compound  space group  theory  result
cubic Sr2RhCd  Fm-3m  DFT (r2SCAN)  bulk modulus B 41 GPa
tetragonal SrCa2PbSe3S (201) surface  P4/mmm  DFT (r2SCAN)  E_surf 0.52 J/m2
monoclinic Na7BiMg2HgTeO12  C2  hybrid DFT (HSE06)  calculated electronic band gap 2.62 eV
BiF3  R-3c  hybrid DFT (HSE06)  calculated lowest direct bandgap 4.19 eV